First-principles data

[RPBE ΔSCF on r²SCAN+rVV10 geometries] TiN(111) with NH adsorbed at 100% of the lattice positions that the next N atoms would occupy, Ru atom (bonded to 4 O) of intact adsorbed RuO4, θ = 1.08 nm⁻² (remark: its lab check passed, but had no case like this; an idealized termination; its calibration, in a metal, may not carry over; a bond of the surface opens; less sure for a transition metal in a compound): E_B(Ru 3d5/2) (E_F = 0, calibrated to one experimental line) = 282.58 eV